DFT (PBEsol) gives monoclinic CdMg3S2Te2 (Pm) an electron effective mass of 0.18 m_e. r2SCAN meta-GGA gives BaSr2CaSe4 (Cmmm) (+0.75% biaxial strain in the (010) plane) a calculated energy gap of 2.48 eV. HSE06 hybrid DFT gives Cu3Au-type MnNi3 (+1.6% (001) biaxial strain) (remark: without LO-TO splitting) a highest phonon wavenumber at q = 0 (without LO–TO splitting) of 289 cm^-1. r²SCAN+D3(BJ)-ATM predicts that tetragonal YSbO4 (I4_1/amd) (remark: without LO-TO splitting) has a highest phonon wavenumber at q = 0 (without LO–TO splitting) of 829 cm^-1. WC predicts that monoclinic SrMgO4 (C2) has a volume of 12.2 Å³/atom. DFT (PBEsol) predicts that orthorhombic Ba2Cd2Au4ZnHg (C222) (remark: doubtful) has a density of states within about 0.2 eV of the Fermi energy of 0.468 states/eV per atom. DFT (PBEsol) predicts that rhombohedral bismuth scandate (BiScO3) (R3c) (fixed BiGaO3 cell) has a calculated Eg (direct) of 3.014 eV. PET-MAD-S 1.6 (machine-learned potential) gives tetragonal AgTaW2Mo4 (P4/mmm) a volume of 16.1 Å³/atom. TASK gives cubic Ba2CrSbO6 (Fm-3m) a net spin moment of 0.30 μB per atom. DFT (PBEsol) predicts that trigonal Ti3VAl2C2 (P3m1) has a volume of 13.1 Å³/atom. AM05 predicts that trigonal Nb4V3Mo2 (P-3m1) has a density of states within about 0.2 eV of the Fermi energy of 1.139 states/eV per atom. rVV10 gives triclinic TaN2F4 (P-1) (uniaxial strain ∥ [001]: +1.5%) (remark: without LO-TO splitting) a highest phonon wavenumber at q = 0 (without LO–TO splitting) of 2317 cm^-1. r2SCAN meta-GGA gives monoclinic Ca2CoPt3 (C2/m) a net spin moment of 0.00 μB per atom. r2SCAN meta-GGA predicts that orthorhombic Al3As2Sb (Pmn2_1) has a harmonic average of the effective mass of holes over crystal directions of 0.311 m_e. r2SCAN meta-GGA predicts that cubic ZrIr7 (Fm-3m) has a formation energy from the elements of -0.38 eV per atom. DFT (PBEsol) predicts that hexagonal Ba2PdCuP2 (P-6m2) has an elastic constant C33 of 110.5 GPa, an elastic constant C44 of 34.68 GPa, a polarization-averaged intraband plasma energy of 3.285 eV, an ab-plane unscreened plasma frequency of 4.021 eV, a Drude ħω_p (c-axis component) of 0.236 eV and an orientationally averaged ρλ figure of merit of 30.89 10⁻¹⁶ Ω m². TM gives AlB2-type hafnium diboride (P6/mmm) (uniaxial strain ∥ [11-20]: -3%) a density of states within about 0.2 eV of the Fermi energy of 0.090 states/eV per atom, a strain-induced change in total energy of 17.55 meV atom⁻¹ and a stress along the uniaxial loading direction (positive for tension) of -19.61 GPa. PET-OMat-S (machine-learned potential) gives tetragonal HfRhPtGa (I-4m2) (remark: without LO-TO splitting) a highest phonon wavenumber at q = 0 (without LO–TO splitting) of 187 cm^-1. r2SCAN meta-GGA gives tetragonal NbPdSi (I4mm) a calculated energy gap of 0.00 eV. r2SCAN meta-GGA predicts that tetragonal HfTiWPd (P4mm) (fixed HfTiNbPd cell) has an average nearest-neighbor distance of 2.804 Å and a W-site bond length averaged over the 14 nearest neighbours of 3.008 Å. DFT-LDA predicts that In2Te5(I) (Cc) has an electron effective mass of 0.18 m_e. TPSS gives cubic W2ZnO4 (Fd-3m) a calculated energy gap of 0.00 eV. DFT (PBEsol) predicts that ZrTaNb2 (Fm-3m) has a formation energy from the elements of 0.07 eV per atom. SOGGA gives trigonal HfSn4S6Se4 (P3m1) (-1.5% (0001) biaxial strain) (remark: doubtful: the gap is so narrow that the bands may be crossed or inverted) a calculated Eg (direct) of 0.940 eV.